{"formula": "Al7BN8", "sg": "Cm, monoclinic", "case": "substitutional silicon on the nitrogen site (Si_N), ordered alloy, Wyckoff position 2a, neighbors: 1 B + 3 Al, mean distance 1.83 Å", "xc": "DD-RSH-CAM", "remark": "this method missed its lab check on levels", "full width at half maximum of the emission band at 300 K for hole capture at charge -1 [eV]": 0.58}
{"formula": "InAlP2", "sg": "P-4m2, tetragonal", "case": "substitutional copper on the aluminum site (Cu_Al)", "xc": "hybrid DFT (HSE06)", "remark": "this method missed its lab check on levels", "full width at half maximum of the emission band at 300 K for electron capture at charge -1 [eV]": 0.22}
{"formula": "MgZnO2", "sg": "Pmc21, orthorhombic", "case": "substitutional barium on the magnesium site (Ba_Mg), ordered alloy", "xc": "hybrid DFT (HSE06)", "full width at half maximum of the emission band at 300 K for electron capture at charge +1 [eV]": 0.55}